Calculated properties

[r2SCAN+rVV10] Cl3 K6 O1 [R-3c]: net moment = 0.0 μB/atom
[r2SCAN + SOC] yttrium manganese gallium germanide Y3MnGa3Ge2 [P-62m]: orbital moments (spins along c, Mn) = 0.007 μB, orbital moments (spins along a, Mn) = 0.014 μB
[r2SCAN+rVV10] mercury thallium sulfide Hg3Tl2S2 [Cmmm]: field gradient Vzz (Tl) = 1.23 ×10²¹ V/m², field gradient's asymmetry (Tl) = 0.35
[r2SCAN with HSE06 band edges] ordered Sc0.125Ga0.875N [Cm], Ga antisite on the N site (Ga_N), crystallographic site 2a located at 0.69, 0, 0.0 (remark: further charges may be stable): transition level above valence band (+4/+2) = 1.22 eV, transition level below conduction band (+4/+2) = 2.17 eV, transition level above valence band (+2/+1) = 1.77 eV, transition level below conduction band (+2/+1) = 1.62 eV
[HSE06] α-germanium, substitutional F dopant (F_Ge): transition level above valence band (+1/0) = 0.20 eV, transition level below conduction band (+1/0) = 0.57 eV, transition level above valence band (0/-1) = 0.37 eV, transition level below conduction band (0/-1) = 0.39 eV
[r2SCAN] Ca4IrZn [C2/c]: field gradient Vzz (Ir) = -31.1 ×10²¹ V/m², field gradient's asymmetry (Ir) = 0.03, quadrupole coupling size (Ir) = 613 MHz, highest NQR line (Ir) = 307 MHz
[r2SCAN] gold gallium silicide AuGaSi [C2/m], 197Au Mössbauer spectrum: quadrupole splitting (Au) = 2.43 mm/s, field gradient Vzz (Au) = 20.6 ×10²¹ V/m², field gradient's asymmetry (Au) = 0.84
[GW (G0W0 from r2SCAN)] MgAgAs-type LuNiSb: calculated band gap = 0.5 eV
[r2SCAN] KPb2IrO6 [Pnnm]: field gradient Vzz (Ir) = -6.02 ×10²¹ V/m², field gradient's asymmetry (Ir) = 0.45, quadrupole coupling size (Ir) = 119 MHz, highest NQR line (Ir) = 61.4 MHz
[r2SCAN] calcium gold zinc germanide Ca2AuZn3Ge4 [P-4m2]: quadrupole coupling size (Au) = 107 MHz, highest NQR line (Au) = 53.7 MHz
[r2SCAN + SOC] hexagonal MnNiGa [P63/mmc]: magnetic anisotropy constant = 0.78 MJ/m³, magnetic anisotropy energy = 0.19 meV per magnetic atom, magnetic anisotropy field = 1.7 T, magnetic hardness parameter = 0.84, bound on the energy product = 279 kJ/m³
[r2SCAN+rVV10 with HSE06 band edges] LaInO3(110)/GeSb2Te4(0001) (remark: this method missed its lab check): conduction offset (film less substrate) = 2.63 eV
[r2SCAN+rVV10 and r2SCAN] yttrium gold telluride YAuTe2 [Cm]: electron polaron mass = 0.78 m_e
[HSE06] Y3AlTiS7 [P63]: calculated band gap = 1.1 eV
[r2SCAN] Dy3NS3 [Pnma]: hole polaron mass = 1.9 m_e
[r2SCAN with HSE06 band edges] CaZn3O4 [Cm], interstitial O, in the growth that favours it most (remark: further charges may be stable): formation energy with Fermi level at valence band top (charge +1) = 0.69 eV
[r2SCAN] Tm3Pt2Ga9 intermetallic [Immm]: field gradient Vzz (Pt) = -1.55 ×10²¹ V/m², field gradient's asymmetry (Pt) = 0.30
[r2SCAN] silver(II) disulfate (AgS2O7) [P-1], for T = 300 K: four phonon percent of heat carrying phonons scattering = 13, tunnelling percent of conductivity = 20
[r2SCAN+rVV10 with HSE06 band edges] R-3 Mo3Te4(01-12) on Fm-3m PbS(110) (remark: this method failed a lab check: a barrier's change between two metals on one substrate): electron barrier = 0.20 eV
[r2SCAN] TaIr2Pd intermetallic [P4/mmm]: field gradient Vzz (Ir) = 9.46 ×10²¹ V/m², field gradient's asymmetry (Ir) = 0.05
[r2SCAN+rVV10] HgIn3Br3 [R-3]: field gradient Vzz (Hg) = 11.3 ×10²¹ V/m², field gradient's asymmetry (Hg) = 0.00, quadrupole coupling size (Hg) = 106 MHz, highest NQR line (Hg) = 53.0 MHz
[r2SCAN] Al3 Cu1 P2 Se2 [P-4m2]: electron polaron mass = 0.50 m_e, hole polaron mass = 1.3 m_e
[r2SCAN+rVV10 with HSE06 band edges] PtS2 on PbI2 (remark: this method failed a lab check: barrier for holes): hole barrier from the lower sheet into the upper = 0.103 eV
[r2SCAN] lanthanum indium silicide La2InSi [Amm2]: states at Fermi level = 0.47 per eV per atom, unenhanced Sommerfeld coefficient = 4.40 mJ/(mol K²)